| compound | method | remark | shortest bond from adsorbate H to surface Ti [Å] | shortest bond from adsorbate Si to surface Ti [Å] | longest C-H bond length within the adsorbate [Å] | C-Si bond length within the adsorbate [Å] | Si-H bond length within the adsorbate [Å] |
|---|---|---|---|---|---|---|---|
| adsorbed SiHCH$_3$ on Si/Ti-terminated Ti$_5$Si$_3$(0001) | rev-vdW-DF2 | the program warned about an electronic state | 1.96 | 2.46 | 1.13 | 1.92 | 1.61 |